Crystal	Space group	System	Functional	Ionization potential [eV]
Ag$_{2}$Cr$_{2}$GeS$_{6}$(001)	C2/m, monoclinic	terminated by half a layer of Ag over 3 S, from the bulk band edges	HSE06	4.61
Cu$_{3}$GaAl$_{2}$Se$_{6}$(111)	C2, monoclinic	terminated by 3 Se over 3 Al, 3 Se and Ga$_{2}$Al, from the bulk band edges	HSE06	5.91